First-principles data

compound	system	functional	remark	result
formation of 2 OH* from H2O2* on Ir(111) at a precoverage of 2.9 PF3 nm⁻²	1.03 nm² cell	harmonic transition-state theory on optB88-vdW//rev-vdW-DF2	the same calculation in rev-vdW-DF2 missed its lab check on clean surfaces' barriers; any barrier to entering the layer is left out	log10 of the unblocked reaction probability per gas-surface encounter at 300 °C (no blocking by the layer) 0.0
decomposition of surface-bound HCOOH to surface-bound CHOH and O on Ru(0001) with 2.0 coadsorbed CH2CHCHCH2 per nm²	1.02 nm² cell	harmonic transition-state theory on rev-vdW-DF2	this method missed its lab check on clean surfaces' barriers; any barrier to entering the layer is left out	log10 of the unblocked reaction probability per gas-surface encounter at 300 °C (no blocking by the layer) -4.0
decomposition of surface-bound CH3CH2I to surface-bound CH2CH2I and H on Mo(110) with 1.8 coadsorbed CH2CHCHCH2 per nm²	1.12 nm² cell	harmonic transition-state theory on rev-vdW-DF2	this method missed its lab check on clean surfaces' barriers; the layer has a lower arrangement that the search missed; any barrier to entering the layer is left out; the saddle is mainly another motion than the bond's breaking; further bonds break past the saddle	log10 of the unblocked reaction probability per gas-surface encounter at 300 °C (no blocking by the layer) 0.0
H2* → 2 H* on Si-terminated tetragonal WSi2(112) with 9.6 N atoms per nm² preadsorbed	1.24 nm² cell	harmonic transition-state theory on optB88-vdW//rev-vdW-DF2	the same calculation in rev-vdW-DF2 missed its lab check on clean surfaces' barriers; the layer has a lower arrangement that the search missed; the surface itself rearranges; counts from the reactant's rearranged layer; the top may be too high, as its layer is in a higher form than the reactant's; may include a further rebuilding of the surface	log10 of the unblocked reaction probability per gas-surface encounter at 300 °C (no blocking by the layer) -13.5
O2* → 2 O* on Cp-precovered Rh(211) (1.7 Cp/nm²)	1.78 nm² cell	harmonic transition-state theory on RPBE//rev-vdW-DF2	the search may have missed a lower arrangement of the layer; any barrier to entering the layer is left out	log10 of the unblocked reaction probability per gas-surface encounter at 300 °C (no blocking by the layer) 0.0
the reaction Si3H8* → SiH3SiH2* + SiH3* on Si-terminated Mo3Si(110) precovered with 3.0 CO per nm²	1.35 nm² cell	harmonic transition-state theory on rev-vdW-DF2	this method missed its lab check on clean surfaces' barriers	log10 of the unblocked reaction probability per gas-surface encounter at 300 °C (no blocking by the layer) 0.0
SiH2Cl2* dissociation into SiH2Cl* and Cl* on Si-terminated TaSi2(10-12) with 6.5 preadsorbed I atoms per nm²	1.53 nm² cell	harmonic transition-state theory on r2SCAN+rVV10//rev-vdW-DF2	the same calculation in rev-vdW-DF2 missed its lab check on clean surfaces' barriers; the layer rearranges into a higher form than its reference, and a lower one may exist; the search may have missed a lower arrangement of the layer	log10 of the unblocked reaction probability per gas-surface encounter at 300 °C (no blocking by the layer) -20.8
reaction NiCp(NO)* → Ni(NO)* + (Cp)* on Ni/Si-terminated NiSi(111) precovered with 2.6 Si per nm²	1.16 nm² cell	harmonic transition-state theory on rev-vdW-DF2	this method missed its lab check on clean surfaces' barriers; the path may rise further; only an estimate, as no saddle converged; may be too fast, as any rise to the separated fragments isn't counted	log₁₀ of the surface reaction probability per collision from the gas phase at 300 °C 0.0